First-principles data

Formula; Space group; Functional; Dimensionless figure of merit at 900 K, optimised over electron concentration, with the phonon thermal conductivity scaled from 300 K
ilmenite CdSnO3; R-3; derived from AMSET without the carriers' screening of phonons (r2SCAN's bands fitted to HSE06's, with spin-orbit coupling), and from the phonons' Boltzmann equation (r2SCAN); 0.092